[r²SCAN+SOC] K2SrNb6Cl18 (R-3): valence spin splitting = 0.00 meV, valence spin splitting coefficient α = 0.00 eV Å, conduction spin splitting = 0.00 meV, conduction spin splitting coefficient α = 0.00 eV Å
[r²SCAN+SOC] C7H15N3O6 (P1): valence spin splitting = 0.00 meV, conduction spin splitting = 0.00 meV